Calculated properties

amorphous In-Zn oxide (In:Zn = 1:3), Zn atom (bonded to 5 O; 3.27 Å from the defect) at an O vacancy holding two H (charge 0; as two H on metals; the missing O was bonded to 1 In and 3 Zn; nearest metals Zn at 1.9 Å, Zn at 2.1 Å, Zn at 2.2 Å, In at 2.3 Å and Zn at 3.0 Å); HSE06 on r2SCAN geometries (remark: such values missed their lab check; a learned potential made the glass); electric quadrupole interaction constant C_Q(⁶⁷Zn) 21.4 MHz